Computed values

HSE06@PBE gives a perovskite ZrBaS<sub>3</sub>(100) slab (space group No. 62) (7.1 Å film) an electron affinity of 3.9 eV.